{"formula": "bimolecular gas-phase abstraction step SiCl₃ + TiF₄ → SiCl₃F + TiF₃", "xc": "r²SCAN-D4//ωB97X-D3(BJ)", "remark": "the same calculation in ωB97M-V missed its lab check on activation energies", "enthalpy of activation at 298 K (doublet pathway, from separated reactants) [kJ mol⁻¹]": 26.2}
{"formula": "gas-phase negative ion formation via e⁻ + TaCl₂ → TaCl + Cl⁻", "xc": "CCSD(T)//ωB97X-D3(BJ)", "remark": "not checked against measurements; includes a large, rough spin-orbit shift; a ground state's spin is unsure", "thermochemical threshold Eth(0 K) [eV]": 1.48}
{"formula": "gas-phase bond fission of CHFCl₂ yielding CHFCl + Cl", "xc": "r²SCAN-D4//ωB97X-D3(BJ)", "remark": "not checked against measurements", "D_0 [eV]": 3.28}
{"formula": "clean Mo(110)", "case": "inhibitor layer of butylphosphonic acid (bound by BuPO3H2 → PC4H10O3* + ½ H2), lateral cell area: 1.54 nm²", "xc": "rev-vdW-DF2//r²SCAN+rVV10", "remark": "r2SCAN+rVV10 missed its lab check on layers' densities and losses", "incremental reaction energy per molecule from 3.9 to 4.6 molecules per nm² [eV]": -2.86, "incremental reaction energy per molecule from 4.6 to 5.2 molecules per nm² [eV]": -1.71}
{"formula": "an isolated pair of neutral S and Ba atoms", "case": "lowest electronic state found, classical scattering by the repulsive part of the potential, by centre-of-mass energy", "xc": "scalar-relativistic Hartree-Fock", "remark": "not checked against measurements", "transport cross section at 100 eV [Å²]": 4.91, "transport cross section at 300 eV [Å²]": 2.88, "transport cross section at 1000 eV [Å²]": 1.39, "transport cross section at 3000 eV [Å²]": 0.661}
{"formula": "B-ditantalum pentoxide", "sg": "C2/c", "case": "Pt_{Ta}", "xc": "DD-RSH-CAM", "remark": "not converged with the cell's size; spin-orbit coupling matters here, and is left out; less sure for a partly filled d or f shell; the carriers may be the host's own; a charge may not be stable", "(3+/2+) charge transition level above the VBM [eV]": 1.27, "(3+/2+) charge transition level below the CBM [eV]": 4.38}
{"formula": "non-crystalline Ga₂O₃", "case": "O atom (bonded to 3 Ga; 3.30 Å from the defect) at an O vacancy (charge 0; the missing O was bonded to 2 Ga; nearest metals Ga at 1.3 Å, Ga at 1.6 Å, Ga at 3.0 Å, Ga at 3.5 Å and Ga at 3.7 Å)", "xc": "r²SCAN", "remark": "such values missed their lab check; a learned potential made the glass; includes a lasting rearrangement of the glass", "¹⁷O quadrupole coupling C_Q (eQV_zz/h) [MHz]": 3.73, "electric-field-gradient (EFG) asymmetry η": 0.79}
{"formula": "elemental ruthenium (Ru)", "sg": "P6₃/mmc", "case": "shear plane (0001), shear direction [11̄00], isotropic tension held at 2 GPa, remaining stresses relaxed, with the hydrostatically expanded crystal as the stress and strain reference", "xc": "r²SCAN", "enthalpy per atom relative to the unsheared state at a shear strain of 17.5% [meV per atom]": 175.5}
{"formula": "bare a-InGaZnO₄", "case": "C atom (bonded to 3 H and Al; one of 2 alike) of intact adsorbed AlMe2(OiPr), θ = 0.86 nm⁻²", "xc": "r²SCAN on r²SCAN+rVV10 geometries", "remark": "one small patch, and a learned potential made the glass", "Bader effective charge of carbon in the ground state [e]": -0.69, "QTAIM charge of C in the presence of the core hole, including the hole's charge [e]": -1.34, "number of electrons gained by the adsorbate on core-hole formation from Bader analysis, which overestimates the charge transfer": 0.11}
{"formula": "amorphous In-Ga-Zn-O (In:Ga:Zn = 1:3:6)", "case": "Zn atom (bonded to 5 O; 2.93 Å from the defect) at interstitial H (charge -1; as a hydroxyl; nearest metals Zn at 2.3 Å, Zn at 2.4 Å, Ga at 2.4 Å, Zn at 2.7 Å and Zn at 2.9 Å)", "xc": "HSE06 on r²SCAN geometries", "remark": "such values missed their lab check; a learned potential made the glass; metals trap two of the electrons, and in HSE06 such forms are almost never as stable as charge +1", "⁶⁷Zn NMR quadrupolar coupling parameter C_Q [MHz]": 22.6}
{"formula": "reaction [Ti(OH)₄(H₂O)₂] + C₅H₈O₂ ⇌ [Ti(C₅H₇O₂)(OH)₃(H₂O)] + 2 H₂O in aqueous solution", "case": "ligand, in any protonation state: acetylacetonate", "xc": "ωB97M-V/SMD//B3LYP-D4 with 12 explicit outer waters plus a DLPNO-CCSD(T) correction found without them", "remark": "not checked against measurements, and ωB97M-V/SMD's mean absolute error on binding constants is 1.8 log units", "log Keq at 25 °C": 7.6}
{"formula": "vanadium disilicide (VSi₂)", "sg": "P6₂22", "case": "free-standing 0.35 nm thick (10-10) film, 5-layer slab, Si-terminated on both sides, outermost Si–Si interlayer spacing 0.64 Å before relaxation, transport along [12̄10] at 300 K", "xc": "PBEsol on rescaled r²SCAN geometries", "remark": "not checked against measurements; functionals differ widely on its moments", "conductance per unit width in the ballistic limit (Fermi energy shifted by -0.2 eV) [G₀/nm]": 3.79, "conductance per unit width in the ballistic limit (Fermi energy shifted by -0.1 eV) [G₀/nm]": 3.57, "conductance per unit width in the ballistic limit (Fermi energy shifted by +0.1 eV) [G₀/nm]": 3.98, "conductance per unit width in the ballistic limit (Fermi energy shifted by +0.2 eV) [G₀/nm]": 4.07}
{"formula": "the fourth intermediate in the aqueous cleavage of the Si-N bond of Si(NH2)3-NHSi(OH)3 (a cluster model of silicon nitride) by F⁻", "case": "3 further explicit waters, etchant at 1 mol/L, associative path; at this point: adduct", "xc": "B3LYP-D4/C-PCM", "length of the Si–N bond to the leaving group [angstrom]": 2.077, "Si–F bond distance (new bond) [angstrom]": 1.718, "angle subtended at the central atom by the added group and the leaving group [degrees]": 179}
{"formula": "gaseous SbMe2Cl", "xc": "PBE0-D3(BJ)", "d(Sb-C), centre to ligand [angstrom]": 2.145, "d(Sb-Cl), centre to ligand [angstrom]": 2.370, "q(Sb) of the central atom, IAO [e]": 0.88, "QTAIM charge on the central Sb [e]": 1.26}
{"formula": "rearranged bare β-Si₃N₄(0001) after 3-for-1 replacement of nitrogen by fluorine (1.3 N replaced per nm²)", "case": "removal of one surface atom as SiF4(g), lateral cell area of 1.50 nm²", "xc": "RPBE//r²SCAN+rVV10", "remark": "not checked against measurements; a rebuilt layer, which a real surface needn't reach; an upper bound", "ΔE_rem (minimum over sites found, any ligands supplied by the surface) [eV]": 8.39}
{"formula": "bixbyite In2O3", "sg": "Ia-3", "case": "Bi on In's site, on the In site with 6 O neighbours at a mean 2.19 Å, net spin 0 μB at charge +2 and 1 μB at charge +1, in a metastable form at charge +2", "xc": "HISS", "remark": "such values missed their lab check", "E_opt (vertical), electron photoionization to the conduction band from charge +1 [eV]": 2.46}
{"formula": "cleavage of hydrogen from surface-bound CH₃CHCH₂, with CH₃CHCH and H both staying adsorbed, on NbSi₂(101̄2) terminated by silicon", "xc": "RPBE//rev-vdW-DF2", "remark": "not checked against measurements", "reaction energy with each species adsorbed separately [eV]": -0.23}
{"formula": "PtAl", "sg": "P213", "case": "free-standing 1.2 nm diameter [100] nanowire, 38 atoms per repeat, as Al19Pt19", "xc": "r²SCAN", "remark": "this method missed its lab check on elements' work functions", "workfunction ϕ [eV]": 4.77}
{"formula": "Langmuir–Hinshelwood reaction between C₆H₆* and O* giving cyclo[CCHCHCHCHCH]* and OH* on W(110)", "xc": "harmonic transition-state theory on optB88-vdW//rev-vdW-DF2", "remark": "the same calculation in rev-vdW-DF2 missed its lab check on barriers", "log10 of the forward rate constant in site⁻¹ s⁻¹ at 200 °C and unit coverages": -2.5, "log10 of the forward rate constant in site⁻¹ s⁻¹ at 300 °C and unit coverages": 0.2, "log10 of the forward rate constant in site⁻¹ s⁻¹ at 400 °C and unit coverages": 2.0, "log10 of the reverse rate constant in s⁻¹ at 300 °C, per site at unit coverages": 10.8}
{"formula": "Al adatom on free-standing DV-graphene with 4 rim C atoms exchanged for O", "case": "transition state for permeation through the layer", "xc": "r²SCAN+rVV10", "remark": "the spin state depends on the k-mesh", "Hirshfeld atomic spin moment, Al [μB]": 0.02, "total magnetic moment [μB]": 1}
{"formula": "methylated amorphous SiO₂ with 2.8 Si-CH₃/nm² and 1.4 OH/nm² (model of SiOCH)", "case": "reaction O-H* + SiH4 → O-SiH3* + H2, 1.45 nm² supercell, gas pressure 10 Pa", "xc": "transition-state theory on ωB97M-V//r²SCAN+rVV10", "remark": "not checked against measurements; one patch of a glass that a learned potential made; the slab may have a lower form", "log10 of the first-order rate constant for desorption of the gaseous product in s⁻¹ at 250 °C": 12.2}
{"formula": "adsorbed CF₂ on Si(111):H with every surface Si site bearing one H", "case": "adsorbed without dissociation, 0.87/nm²", "xc": "RPA+rSE@PBEsol//r²SCAN+rVV10", "remark": "not checked against measurements; at best metastable, as a reacted form is lower in r2SCAN+rVV10", "adsorption energy (negative if bound) [eV]": -0.10}
{"formula": "the reaction Ta(NH)* → TaN* + H* on N-terminated ε-TaN(10-11)", "xc": "r²SCAN+rVV10//rev-vdW-DF2", "remark": "the same calculation in rev-vdW-DF2 missed its lab check", "activation energy (Ea) relative to the adsorbed reactant state [eV]": 0.96}
{"formula": "clean Ir(111)", "case": "C atom (in C9H15Pt; bonded to H, 2 C and Pt, and to Ir of the surface; one of 2 alike) of the adsorbed product of the step Pt(MeCp)Me3 → C9H15Pt* + H* (Pt(MeCp)Me3 dissociates at a C-H bond of the ring's methyl), θ = 0.98 nm⁻²", "xc": "r²SCAN ΔSCF on r²SCAN+rVV10 geometries", "remark": "its lab check passed, but had no case like this; the product may have lower forms", "EB(C 1s) (EF = 0, calibrated to one experimental line) [eV]": 284.65}